Simulation summary

LDA (VWN) gives Pb2Sn2Te3S [P4/mmm] (remark: doubtful: it includes the strain energy of another functional's geometry) a PbSnS₂–PbSnTe₂ mixing energy (P4/mmm endmembers as reference) of 66.57 meV/atom.
HSE gives Hg₂Zn₃S₄Se [#119] a lattice constant a of 3.997 Å and a lattice constant c of 28.60 Å.
GGA-PBEsol predicts that the (100) surface of GdTe2 [P4/nmm] (4.4 Å film) has a surface energy of 0.54 J/m².
HSE gives the Ti₄FePd₃ (110) surface [#123] (6.0 Å film) (remark: doubtful: it includes the strain energy of another functional's geometry) a surface energy of 1.89 J/m².